Calculated properties

## 3C-SiC (F-43m) with Te on 1.56% of the Si sites (7.6×10²⁰ cm⁻³), periodic array of neutral dopants, at the undoped r2SCAN lattice, no spin-orbit coupling
LAK on r²SCAN geometries results
remark: the same calculation in HSE06 missed its lab check
calculated bandgap shift upon doping, measured between the host-like band edges: -0.129 eV

## F-substituted SnO$_{2}$ (P42/mnm, O-site dopant fraction x = 2.08%, N_F = 1.1×10²¹ cm⁻³), periodic neutral impurities, r2SCAN lattice of the undoped host, spin-orbit coupling neglected
r2SCAN meta-GGA results
remark: the same calculation in HSE06 missed its lab check
calculated bandgap shift upon doping, measured between the host-like band edges: -0.057 eV